Calculated properties

AgPdHf4 (P4/mmm) by linear response in PBEsol -> electron-phonon coupling constant λ 0.42
LiAlSi3O8 (C2) by DFT (r2SCAN) -> heat of formation -2.97 eV atom⁻¹